Simulation summary

At the GGA-PBE level, Al3Ir [P-6m2, no. 187] shows a formation energy from the elements of -0.3 eV per atom.
According to LDA, NiFeB2 [Amm2, no. 38] has a longest B bond length in the first coordination shell of 2.110 Å.
At the MACE-MPA-0 (machine-learned potential) level, Nb3Sr2BaO9 [P4/mmm, no. 123] shows a C44 of 54.02 GPa, a Poisson's ratio (Voigt–Reuss–Hill average) of 0.307, a longitudinal sound speed in the polycrystalline material of 6.693 km/s, a transverse wave speed c_T in a polycrystalline solid of 3.534 km/s and a Debye temperature derived from elastic moduli of 490.3 K.
At the LDA level, AgLi2Sb [Fm-3m, no. 225] (remark: doubtful: differences from other cells or methods may come from unequal k-meshes, smearings or other settings) shows a min. optical phonon freq. at Γ (imag. as negative) of 70.86 1/cm.
At the PBE+U level, Gd3Rh3Al8 [Immm] shows a volume of 19 Å3/atom.
At the PBE+D3(BJ) level, CsCl-type caesium bromide (pressure: 2 GPa) shows an average electron effective mass of 0.52 m_e.
According to SevenNet-l3i5 (machine-learned potential), In2GaAlSe6 [R3] has a bulk modulus of 60 GPa.
According to GFN1-xTB (tight binding), GaB3N2As2 [R3m, no. 160] has a volume of 11 Å3/atom.
According to r2SCAN+D3(BJ), Si5C7 [Cm] (+0.5% biaxial strain in the (010) plane) has an electronic DOS in a window of about ±0.4 eV centered on the Fermi energy of 0.087 states/eV per atom.
According to PET-OMat-S (machine-learned potential), Ru3Cu [Pmm2] (remark: without LO-TO splitting) has a highest Γ-point phonon frequency of 253 1/cm.
According to HSE, an atomically thin sheet of HfSSe has an ionisation energy of 6.2 eV.
According to r²SCAN, B3PAs2 [Imm2, no. 44] (+2.4% (100) biaxial strain) (remark: without LO-TO splitting) has a highest Γ-point phonon frequency of 729 1/cm.